Calculated properties

Within GGA-PBE, K5AgSe3 in P-62m, No. 189 (on the lattice of Rb5AgSe3) is found to have an average nearest-neighbor distance ⟨dNN⟩ of 3.076 Å and a mean radius of the first coordination shell around the potassium site of 3.489 Å.
Within GGA-PBEsol, silver(I) selenide in I4/mmm, No. 139 is found to have a lattice constant a of 4.454 Å, a c of 6.270 Å, a mass per unit volume of 7.868 g/cm³ and an average nearest-neighbor distance ⟨dNN⟩ of 2.723 Å. As measured, Ag2Se (α, orthorhombic, P212121) has a density of 8.25 g/cm³ (pycnometric).